formula, functional, remark, result
amorphous 68.4TiO2·31.6La2O3, r2SCAN+rVV10, a learned potential made the glass, harmonic specific heat at 100 K 0.195 J/g·K; harmonic specific heat at 150 K 0.288 J/g·K; harmonic specific heat at 200 K 0.358 J/g·K; harmonic specific heat at 250 K 0.409 J/g·K; harmonic specific heat at room temperature 0.446 J/g·K; harmonic specific heat at 400 K 0.492 J/g·K
a-Ta50Si20N30 (at.%), DFT-r2SCAN, a learned potential made the glass, harmonic specific heat at 500 K 0.230 J/g·K; harmonic specific heat at 600 K 0.235 J/g·K
a-B20C63N17 (ρ = 2.877 g/cm³), r2SCAN+rVV10, a learned potential made the glass, harmonic specific heat at 500 K 1.28 J/g·K; harmonic specific heat at 600 K 1.45 J/g·K
amorphous 32.9La2O3·57.1HfO2·10Sc2O3, r2SCAN+rVV10, a learned potential made the glass, harmonic specific heat at 100 K 0.147 J/g·K; harmonic specific heat at 150 K 0.214 J/g·K; harmonic specific heat at 200 K 0.262 J/g·K; harmonic specific heat at 250 K 0.297 J/g·K; harmonic specific heat at room temperature 0.321 J/g·K; harmonic specific heat at 400 K 0.350 J/g·K
Zr53Nb22B25 metallic glass, DFT-r2SCAN, a learned potential made the glass, harmonic specific heat at 100 K 0.189 J/g·K; harmonic specific heat at 150 K 0.241 J/g·K; harmonic specific heat at 200 K 0.272 J/g·K; harmonic specific heat at 250 K 0.292 J/g·K; harmonic specific heat at room temperature 0.306 J/g·K; harmonic specific heat at 400 K 0.322 J/g·K
amorphous 89.5SiO2·7.2Y2O3·3.3La2O3, r2SCAN+rVV10, a learned potential made the glass, harmonic specific heat at 100 K 0.239 J/g·K; harmonic specific heat at 150 K 0.364 J/g·K; harmonic specific heat at 200 K 0.466 J/g·K; harmonic specific heat at 250 K 0.551 J/g·K; harmonic specific heat at room temperature 0.622 J/g·K; harmonic specific heat at 400 K 0.728 J/g·K
Fe66Zr18B16 metallic glass, DFT-r2SCAN, a learned potential made the glass, harmonic specific heat at 100 K 0.226 J/g·K; harmonic specific heat at 150 K 0.308 J/g·K; harmonic specific heat at 200 K 0.355 J/g·K; harmonic specific heat at 250 K 0.383 J/g·K; harmonic specific heat at room temperature 0.401 J/g·K; harmonic specific heat at 400 K 0.422 J/g·K
amorphous 55.9HfO2·32.4ZrO2·11.7Y2O3, r2SCAN+rVV10, a learned potential made the glass, harmonic specific heat at 500 K 0.395 J/g·K; harmonic specific heat at 600 K 0.407 J/g·K
amorphous 60SiO2·40CaO, r2SCAN+rVV10, a learned potential made the glass, harmonic specific heat at 100 K 0.289 J/g·K; harmonic specific heat at 150 K 0.443 J/g·K; harmonic specific heat at 200 K 0.562 J/g·K; harmonic specific heat at 250 K 0.657 J/g·K; harmonic specific heat at room temperature 0.733 J/g·K; harmonic specific heat at 400 K 0.843 J/g·K
amorphous Mo74Si26, DFT-r2SCAN, a learned potential made the glass, harmonic specific heat at 500 K 0.307 J/g·K; harmonic specific heat at 600 K 0.310 J/g·K
"a-Si38C40N22 (at.%, ρ = 2.234 g/cm³)", r2SCAN+rVV10, a learned potential made the glass, harmonic specific heat at 500 K 1.05 J/g·K; harmonic specific heat at 600 K 1.12 J/g·K
amorphous 46.7Al2O3·28La2O3·12.1Y2O3·13.1TiO2, r2SCAN+rVV10, a learned potential made the glass, harmonic specific heat at 500 K 0.585 J/g·K; harmonic specific heat at 600 K 0.608 J/g·K
amorphous 71SiO2·15.5B2O3·13.5P2O5, r2SCAN+rVV10, a learned potential made the glass; the cells have voids, harmonic specific heat at 100 K 0.280 J/g·K; harmonic specific heat at 150 K 0.427 J/g·K; harmonic specific heat at 200 K 0.554 J/g·K; harmonic specific heat at 250 K 0.662 J/g·K; harmonic specific heat at room temperature 0.755 J/g·K; harmonic specific heat at 400 K 0.901 J/g·K
amorphous Fe71B22Zr7, DFT-r2SCAN, a learned potential made the glass, harmonic specific heat at 100 K 0.223 J/g·K; harmonic specific heat at 150 K 0.319 J/g·K; harmonic specific heat at 200 K 0.378 J/g·K; harmonic specific heat at 250 K 0.416 J/g·K; harmonic specific heat at room temperature 0.441 J/g·K; harmonic specific heat at 400 K 0.469 J/g·K
"a-Si32N38H30 (at.%, ρ = 2.261 g/cm³)", r2SCAN+rVV10, a learned potential made the glass, harmonic specific heat at 100 K 0.221 J/g·K; harmonic specific heat at 150 K 0.389 J/g·K; harmonic specific heat at 200 K 0.549 J/g·K; harmonic specific heat at 250 K 0.696 J/g·K; harmonic specific heat at room temperature 0.825 J/g·K; harmonic specific heat at 400 K 1.03 J/g·K
a-Si15As5Te50S30, r2SCAN+rVV10, a learned potential made the glass; the alloy has partly unmixed, harmonic specific heat at 500 K 0.294 J/g·K; harmonic specific heat at 600 K 0.298 J/g·K
amorphous 60.3SnO2·14.1Ga2O3·14.1In2O3·11.5WO3, r2SCAN+rVV10, a learned potential made the glass, harmonic specific heat at 500 K 0.446 J/g·K; harmonic specific heat at 600 K 0.461 J/g·K
amorphous 50.4CaO-27.3Al2O3-9.2BaO-2.2Y2O3-4.8B2O3-6.2MgO (mol%), r2SCAN+rVV10, a learned potential made the glass, harmonic specific heat at 100 K 0.265 J/g·K; harmonic specific heat at 150 K 0.407 J/g·K; harmonic specific heat at 200 K 0.517 J/g·K; harmonic specific heat at 250 K 0.601 J/g·K; harmonic specific heat at room temperature 0.665 J/g·K; harmonic specific heat at 400 K 0.751 J/g·K
amorphous 50Al2O3·19.5P2O5·30.5SiO2, r2SCAN+rVV10, a learned potential made the glass, harmonic specific heat at 500 K 0.983 J/g·K; harmonic specific heat at 600 K 1.04 J/g·K
a-(HfO2)0.47(ZrO2)0.4(TiO2)0.13, r2SCAN+rVV10, a learned potential made the glass, harmonic specific heat at 500 K 0.421 J/g·K; harmonic specific heat at 600 K 0.435 J/g·K
a-Si0.54Y0.4B0.06O0.979N0.527, r2SCAN+rVV10, a learned potential made the glass, harmonic specific heat at 100 K 0.202 J/g·K; harmonic specific heat at 150 K 0.315 J/g·K; harmonic specific heat at 200 K 0.408 J/g·K; harmonic specific heat at 250 K 0.484 J/g·K; harmonic specific heat at room temperature 0.546 J/g·K; harmonic specific heat at 400 K 0.634 J/g·K
amorphous 72.4In2O3·27.6SiO2, r2SCAN+rVV10, a learned potential made the glass, harmonic specific heat at 500 K 0.453 J/g·K; harmonic specific heat at 600 K 0.468 J/g·K
amorphous 37.9In2O3·33.1ZnO·29ZrO2, r2SCAN+rVV10, a learned potential made the glass, harmonic specific heat at 100 K 0.184 J/g·K; harmonic specific heat at 150 K 0.266 J/g·K; harmonic specific heat at 200 K 0.328 J/g·K; harmonic specific heat at 250 K 0.372 J/g·K; harmonic specific heat at room temperature 0.404 J/g·K; harmonic specific heat at 400 K 0.443 J/g·K
amorphous 72.6Al2O3·23ZrO2·4.4Ta2O5, r2SCAN+rVV10, a learned potential made the glass, harmonic specific heat at 100 K 0.189 J/g·K; harmonic specific heat at 150 K 0.329 J/g·K; harmonic specific heat at 200 K 0.451 J/g·K; harmonic specific heat at 250 K 0.550 J/g·K; harmonic specific heat at room temperature 0.628 J/g·K; harmonic specific heat at 400 K 0.734 J/g·K